{"formula": "amorphous (HfO₂)₀.₉₀₇(La₂O₃)₀.₀₆₆(Al₂O₃)₀.₀₂₇", "xc": "r2SCAN with HSE06's shift", "remark": "a learned potential made the glass", "calculated band gap energy by the Tauc method [eV]": 5.481, "refractive index (633 nm)": 2.065}
{"formula": "amorphous (Al₂O₃)₀.₄₃₉(HfO₂)₀.₄₇₅(TiO₂)₀.₀₈₆", "xc": "r2SCAN with HSE06's shift", "remark": "a learned potential made the glass", "calculated band gap energy by the Tauc method [eV]": 4.230, "refractive index (633 nm)": 1.883}